r2SCAN+rVV10 gives amorphous As18Sb11Sn8Se63 (remark: a learned potential made the glass; its conductivities tend to be high) a 300 K min. thermal conductivity (Cahill-Pohl) of 0.26 W/m·K, a high-temperature amorphous limit of thermal conductivity (Cahill–Pohl) of 0.27 W/m·K, a compressional wave velocity of 2.22 km/s and a shear wave velocity of 1.20 km/s.

r2SCAN+rVV10 gives amorphous Bi$_2$O$_3$–SiO$_2$–TeO$_2$ (11.7 mol% Bi$_2$O$_3$, 11.2 mol% SiO$_2$, 77.1 mol% TeO$_2$) (remark: a learned potential made the glass) a 300 K min. thermal conductivity (Cahill-Pohl) of 0.53 W/m·K, a high-temperature amorphous limit of thermal conductivity (Cahill–Pohl) of 0.55 W/m·K, a compressional wave velocity of 3.02 km/s and a shear wave velocity of 1.65 km/s.

r2SCAN+rVV10 predicts that amorphous Sb$_5$Te$_{23}$Se$_{72}$ (at.%) (remark: a learned potential made the glass; its conductivities tend to be high) has a 300 K min. thermal conductivity (Cahill-Pohl) of 0.24 W/m·K, a high-temperature amorphous limit of thermal conductivity (Cahill–Pohl) of 0.24 W/m·K, a compressional wave velocity of 2.07 km/s and a shear wave velocity of 1.12 km/s.

r2SCAN+rVV10 predicts that amorphous As$_{19}$Sb$_{50}$S$_{31}$ (at.%) (remark: a learned potential made the glass; its conductivities tend to be high) has a 300 K min. thermal conductivity (Cahill-Pohl) of 0.33 W/m·K, a high-temperature amorphous limit of thermal conductivity (Cahill–Pohl) of 0.34 W/m·K, a compressional wave velocity of 2.65 km/s and a shear wave velocity of 1.48 km/s.

r2SCAN+rVV10 gives amorphous Ge26S74 (remark: a learned potential made the glass; its conductivities tend to be high) a 300 K min. thermal conductivity (Cahill-Pohl) of 0.30 W/m·K, a high-temperature amorphous limit of thermal conductivity (Cahill–Pohl) of 0.30 W/m·K, a compressional wave velocity of 2.44 km/s and a shear wave velocity of 1.32 km/s.

r2SCAN+rVV10 gives amorphous ZrO$_2$–Ta$_2$O$_5$–Al$_2$O$_3$–Lu$_2$O$_3$ (71 mol% ZrO$_2$, 13.5 mol% Ta$_2$O$_5$, 11 mol% Al$_2$O$_3$, 4.5 mol% Lu$_2$O$_3$) (remark: a learned potential made the glass) a 300 K min. thermal conductivity (Cahill-Pohl) of 1.0 W/m·K, a high-temperature amorphous limit of thermal conductivity (Cahill–Pohl) of 1.1 W/m·K, a compressional wave velocity of 5.29 km/s and a shear wave velocity of 2.81 km/s.

r2SCAN+rVV10 predicts that amorphous Ta$_2$O$_5$–BaO–La$_2$O$_3$–GeO$_2$ (39.7 mol% Ta$_2$O$_5$, 29 mol% BaO, 13 mol% La$_2$O$_3$, 18.3 mol% GeO$_2$) (remark: a learned potential made the glass) has a 300 K min. thermal conductivity (Cahill-Pohl) of 0.68 W/m·K, a high-temperature amorphous limit of thermal conductivity (Cahill–Pohl) of 0.72 W/m·K, a compressional wave velocity of 3.83 km/s and a shear wave velocity of 2.03 km/s.

r2SCAN+rVV10 gives amorphous H$_{43}$Si$_{57}$ (ρ = 1.769 g/cm³) (remark: a learned potential made the glass) a 300 K min. thermal conductivity (Cahill-Pohl) of 0.96 W/m·K, a high-temperature amorphous limit of thermal conductivity (Cahill–Pohl) of 1.1 W/m·K, a compressional wave velocity of 5.61 km/s and a shear wave velocity of 3.25 km/s.

r2SCAN+rVV10 predicts that amorphous As$_{11}$Sb$_{50}$Se$_{39}$ (at.%) (remark: a learned potential made the glass; its conductivities tend to be high) has a 300 K min. thermal conductivity (Cahill-Pohl) of 0.29 W/m·K, a high-temperature amorphous limit of thermal conductivity (Cahill–Pohl) of 0.30 W/m·K, a compressional wave velocity of 2.46 km/s and a shear wave velocity of 1.34 km/s.

r2SCAN+rVV10 gives amorphous HfO$_2$–SrO (67 mol% HfO$_2$, 33 mol% SrO) (remark: a learned potential made the glass) a 300 K min. thermal conductivity (Cahill-Pohl) of 0.78 W/m·K, a high-temperature amorphous limit of thermal conductivity (Cahill–Pohl) of 0.85 W/m·K, a compressional wave velocity of 4.35 km/s and a shear wave velocity of 2.30 km/s.

r2SCAN+rVV10 predicts that amorphous Sb29Te71 (remark: a learned potential made the glass; its conductivities tend to be high) has a 300 K min. thermal conductivity (Cahill-Pohl) of 0.23 W/m·K, a high-temperature amorphous limit of thermal conductivity (Cahill–Pohl) of 0.23 W/m·K, a compressional wave velocity of 2.21 km/s and a shear wave velocity of 1.17 km/s.

r2SCAN+rVV10 predicts that amorphous H$_{10}$N$_{25}$Si$_{65}$ (ρ = 2.596 g/cm³) (remark: a learned potential made the glass) has a 300 K min. thermal conductivity (Cahill-Pohl) of 1.3 W/m·K, a high-temperature amorphous limit of thermal conductivity (Cahill–Pohl) of 1.7 W/m·K, a compressional wave velocity of 8.38 km/s and a shear wave velocity of 4.73 km/s.

r2SCAN+rVV10 gives amorphous Si75Ti25 oxide (remark: a learned potential made the glass) a 300 K min. thermal conductivity (Cahill-Pohl) of 0.98 W/m·K, a high-temperature amorphous limit of thermal conductivity (Cahill–Pohl) of 1.1 W/m·K, a compressional wave velocity of 5.62 km/s and a shear wave velocity of 3.21 km/s.

r2SCAN+rVV10 gives amorphous Zr69Si26Hf5 oxide (remark: a learned potential made the glass) a 300 K min. thermal conductivity (Cahill-Pohl) of 1.0 W/m·K, a high-temperature amorphous limit of thermal conductivity (Cahill–Pohl) of 1.2 W/m·K, a compressional wave velocity of 5.63 km/s and a shear wave velocity of 3.06 km/s.

r2SCAN+rVV10 predicts that amorphous Nb78Ga15Ti7 oxide (remark: a learned potential made the glass; the cells have voids) has a 300 K min. thermal conductivity (Cahill-Pohl) of 0.87 W/m·K, a high-temperature amorphous limit of thermal conductivity (Cahill–Pohl) of 0.96 W/m·K, a compressional wave velocity of 4.77 km/s and a shear wave velocity of 2.65 km/s.

r2SCAN+rVV10 gives amorphous Zr oxynitride with 50% N (remark: a learned potential made the glass) a 300 K min. thermal conductivity (Cahill-Pohl) of 1.1 W/m·K, a high-temperature amorphous limit of thermal conductivity (Cahill–Pohl) of 1.2 W/m·K, a compressional wave velocity of 6.09 km/s and a shear wave velocity of 3.19 km/s.

r2SCAN+rVV10 gives amorphous HfO$_2$–Lu$_2$O$_3$ (69.3 mol% HfO$_2$, 30.7 mol% Lu$_2$O$_3$) (remark: a learned potential made the glass) a 300 K min. thermal conductivity (Cahill-Pohl) of 0.84 W/m·K, a high-temperature amorphous limit of thermal conductivity (Cahill–Pohl) of 0.92 W/m·K, a compressional wave velocity of 4.48 km/s and a shear wave velocity of 2.36 km/s.

r2SCAN+rVV10 predicts that amorphous Ta$_2$O$_5$–Nb$_2$O$_5$–SiO$_2$ (49.1 mol% Ta$_2$O$_5$, 32.7 mol% Nb$_2$O$_5$, 18.2 mol% SiO$_2$) (remark: a learned potential made the glass) has a 300 K min. thermal conductivity (Cahill-Pohl) of 0.78 W/m·K, a high-temperature amorphous limit of thermal conductivity (Cahill–Pohl) of 0.83 W/m·K, a compressional wave velocity of 4.14 km/s and a shear wave velocity of 2.38 km/s.

r2SCAN+rVV10 predicts that amorphous SiO$_2$–TiO$_2$–SrO (66 mol% SiO$_2$, 25 mol% TiO$_2$, 9 mol% SrO) (remark: a learned potential made the glass) has a 300 K min. thermal conductivity (Cahill-Pohl) of 0.98 W/m·K, a high-temperature amorphous limit of thermal conductivity (Cahill–Pohl) of 1.1 W/m·K, a compressional wave velocity of 5.33 km/s and a shear wave velocity of 3.14 km/s.

r2SCAN+rVV10 predicts that amorphous Al$_2$O$_3$–Nb$_2$O$_5$ (56 mol% Al$_2$O$_3$, 44 mol% Nb$_2$O$_5$) (remark: a learned potential made the glass) has a 300 K min. thermal conductivity (Cahill-Pohl) of 1.1 W/m·K, a high-temperature amorphous limit of thermal conductivity (Cahill–Pohl) of 1.3 W/m·K, a compressional wave velocity of 6.04 km/s and a shear wave velocity of 3.29 km/s.

r2SCAN+rVV10 gives amorphous Ga$_2$O$_3$–SnO$_2$ (42.9 mol% Ga$_2$O$_3$, 57.1 mol% SnO$_2$) (remark: a learned potential made the glass) a 300 K min. thermal conductivity (Cahill-Pohl) of 1.0 W/m·K, a high-temperature amorphous limit of thermal conductivity (Cahill–Pohl) of 1.2 W/m·K, a compressional wave velocity of 5.46 km/s and a shear wave velocity of 2.81 km/s.

r2SCAN+rVV10 predicts that amorphous La$_{0.47}$Al$_{0.28}$Hf$_{0.25}$O$_{0.75}$N$_{0.59}$ (remark: a learned potential made the glass) has a 300 K min. thermal conductivity (Cahill-Pohl) of 0.80 W/m·K, a high-temperature amorphous limit of thermal conductivity (Cahill–Pohl) of 0.87 W/m·K, a compressional wave velocity of 4.69 km/s and a shear wave velocity of 2.42 km/s.

r2SCAN+rVV10 predicts that amorphous ZrO$_2$–Al$_2$O$_3$ (82.4 mol% ZrO$_2$, 17.6 mol% Al$_2$O$_3$) (remark: a learned potential made the glass) has a 300 K min. thermal conductivity (Cahill-Pohl) of 1.2 W/m·K, a high-temperature amorphous limit of thermal conductivity (Cahill–Pohl) of 1.4 W/m·K, a compressional wave velocity of 6.24 km/s and a shear wave velocity of 3.35 km/s.

r2SCAN+rVV10 gives amorphous La$_2$O$_3$–Nb$_2$O$_5$ (63 mol% La$_2$O$_3$, 37 mol% Nb$_2$O$_5$) (remark: a learned potential made the glass) a 300 K min. thermal conductivity (Cahill-Pohl) of 0.77 W/m·K, a high-temperature amorphous limit of thermal conductivity (Cahill–Pohl) of 0.84 W/m·K, a compressional wave velocity of 4.60 km/s and a shear wave velocity of 2.32 km/s.